Computed values

With r2SCAN+rVV10, we obtain for AlHMe2 adsorbed on bare Ir(111) (coverage 0.98 per nm², intact) (remark: at best metastable, as a reacted form is lower in r2SCAN+rVV10) a shortest H(adsorbate)-Ir(surface) bond length of 1.99 Å, a largest change in C–H bond distance upon adsorption of 0.038 Å and a largest change in Al–C bond distance upon adsorption of 0.033 Å.